Calculated properties

Compound & Functional & Remark & Barrier height from the adsorbed reactant to the transition state [eV] \\
\hline
splitting of RuH(PF$_2$)(PF$_3$)* into co-products RuH(PF$_2$)* and PF$_3$* on the (0001) face of ruthenium & r2SCAN+rVV10//rev-vdW-DF2 & the same calculation in rev-vdW-DF2 missed its lab check; an earlier saddle may be higher & 0.40 \\